Formula & Symmetry & Functional & Remark & Result \\
\hline
TlLaCu$_2$F$_8$ & #97 & HSE06 hybrid DFT & - & computed least direct gap 4.02 eV; computed band gap with spin-orbit coupling 3.98 eV \\
Cs3In2Br9 & P63/mmc & r²SCAN+rVV10 shifted to the HSE06 gap & - & onset of direct absorption at 1 per μm 3.63 eV; computed onset above band gap 0.20 eV; onset of direct absorption at 10 per μm 4.49 eV; direct absorption at 589 nm 0.00 per μm; efficiency of an ideal solar cell 0.5 μm thick by direct absorption 0.7 % \\
Ti2WPd & P4/mmm & r2SCAN meta-GGA & - & interband ε2 (3 eV) 14; interband ε2 (5 eV) 11 \\
Co$_2$PaO$_4$ & #74 & r²SCAN+U & - & electron effective mass 4.10 m_e \\
MgFeIr4Ga2 & P4/mmm & r2SCAN meta-GGA & - & nearest neighbours (Fe–Ir) 2.59 Å; nearest neighbours (Ir–Ga) 2.59 Å; nearest neighbours (Mg–Ir) 2.64 Å \\
Cs$_2$NpO$_2$S$_2$ & #12 & r²SCAN+rVV10 shifted to the HSE06 gap & - & refractive index at long wavelengths 2.12; electronic permittivity 4.48; refractive index at 589 nm 2.35; birefringence at long wavelengths 0.351; birefringence at 589 nm 0.703; onset of direct absorption at 1 per μm 2.45 eV \\
AgPdSbTe$_3$ & #62 & HSE06 hybrid DFT & - & computed band gap 0.00 eV \\
MgMn$_3$Ru$_3$As$_4$ & #187 & r2SCAN meta-GGA & - & electrons per atom (filled shells, As 4p) 3.8; band centre from the Fermi level (filled shells, As 4p) -4.74 eV \\
Ga$_4$V$_2$O$_9$ & #165 & r²SCAN+U & - & electron mass (in the ab plane) 3.2 m_e; electron mass (along c) 2.3 m_e \\
CoO & #166 & r²SCAN+U & - & electron mass (in the ab plane) 1.5 m_e; electron mass (along c) 2.4 m_e \\
La$_2$ScPd$_3$Ga$_4$ & #115 & r2SCAN meta-GGA & - & colour CIELAB (L*) 79; colour CIELAB (a*) 4; colour CIELAB (b*) 7; colour CIELAB (C*) 8 \\
LaMgRu & #12 & r2SCAN meta-GGA & metallic, and in good metals electrons carry most of the heat & bulk over shear modulus 2.39; longitudinal sound speed 3.88 km/s; transverse sound speed 2.01 km/s; mean sound speed 2.25 km/s; Debye temperature 235 K; minimum lattice thermal conductivity 0.54 W/(m K) \\
Nb$_{12}$PdGa$_3$ & #47 & r2SCAN meta-GGA & - & width of hyperbolic range 0.00 eV; mean interband ε2 from 800 to 2500 nm 61 \\
SrZnIn & P-6m2 & r2SCAN meta-GGA & - & resistivity times mean free path along worst axis 27.6 ×10⁻¹⁶ Ω m² \\
BaWN3 & C2/m & r2SCAN meta-GGA & - & volume 16.9 Å³/atom \\
Li$_2$In$_5$ & #127 & r2SCAN meta-GGA & - & computed band gap 0.00 eV \\
Sc$_2$FeRu$_2$Rh$_3$B$_2$ & #55 & r2SCAN meta-GGA & - & electrons per atom (filled shells, Sc 3d) 1.8; band centre from the Fermi level (filled shells, Sc 3d) -2.55 eV; electrons per atom (filled shells, Fe 3d) 6.4; band centre from the Fermi level (filled shells, Fe 3d) -3.60 eV; electrons per atom (filled shells, Ru 4d) 7.4; band centre from the Fermi level (filled shells, Ru 4d) -2.45 eV \\
In$_4$Ga$_5$ & #139 & r2SCAN meta-GGA & - & interband ε2 (3 eV) 4.8; interband ε2 (5 eV) 1.1 \\
MnNiAs$_4$ & #10 & r2SCAN meta-GGA & - & formation energy -0.26 eV/atom \\
PdSnS$_3$ & #12 & HSE06 hybrid DFT & - & computed least direct gap 2.34 eV; computed band gap with spin-orbit coupling 1.97 eV; computed least direct gap with spin-orbit coupling 2.34 eV \\
ScHf5Zr6 & Cmmm & r2SCAN meta-GGA & - & formation energy 0.08 eV/atom \\
orthorhombic YMnO$_3$ & #62 & r²SCAN+U & - & electron mass (along b) 0.70 m_e; electron mass (along a) 3.7 m_e; electron mass (along c) 4.1 m_e \\
Gd$_3$Ni$_2$Rh$_2$Si$_4$ & #71 & r2SCAN meta-GGA & - & plasma frequency 2.39 eV; rms Fermi velocity 2.88 ×10⁵ m/s; resistivity times mean free path 27.1 ×10⁻¹⁶ Ω m²; lowest plasma frequency 2.35 eV; highest plasma frequency 2.43 eV; resistivity times mean free path along best axis 25.5 ×10⁻¹⁶ Ω m² \\
Na5Nd4Si4O16F & I-4 & r2SCAN meta-GGA & 4f levels left out & gap slope with pressure 62.7 meV/GPa; computed gap slope with log volume -6.37 eV; computed least direct gap slope with log volume -6.35 eV; hydrostatic bulk modulus 102 GPa \\